initially bare Al(110), after adsorbing 4.4 N per nm², reaction NH3(g) → N(surface) + 3/2 H2(g), 0.90 nm² cell by rev-vdW-DF2//r2SCAN+rVV10 (remark: r2SCAN+rVV10 missed its lab check; a rebuilt layer, which a real surface needn't reach) -> mean energy change of the reaction on going from zero to this coverage -0.78 eV
AlN(10-10) surface carrying 8.6 adsorbed chlorine atoms per nm², with no adsorbates beforehand, reaction 1/2 Cl2(g) → Cl(surface), lateral cell area of 0.93 nm² by rev-vdW-DF2//r2SCAN+rVV10 (remark: not checked against measurements; a rebuilt layer, which a real surface needn't reach) -> mean energy change of the reaction on going from zero to this coverage -1.52 eV, mean ΔE_rxn from 6.5 nm⁻² up to this coverage 0.38 eV
mixed H/Cl-terminated Si(111), made from the one-H-per-top-Si-atom surface by replacing 0.9 H per nm² with Cl, reaction H(surface) + HCl(g) → Cl(surface) + H2(g), lateral cell area of 1.15 nm² by rev-vdW-DF2//r2SCAN+rVV10 (remark: r2SCAN+rVV10 missed its lab check on metals) -> mean energy change of the reaction on going from zero to this coverage -0.89 eV
O-adsorbed Cu(110) (θ = 2.8 O/nm², initially adsorbate-free surface), reaction 1/2 O2(g) → O(surface), lateral cell area of 0.72 nm² by rev-vdW-DF2//r2SCAN+rVV10 (remark: r2SCAN+rVV10 missed its lab check; a rebuilt layer, which a real surface needn't reach) -> mean energy change of the reaction on going from zero to this coverage -1.82 eV, mean ΔE_rxn from 1.4 nm⁻² up to this coverage -1.99 eV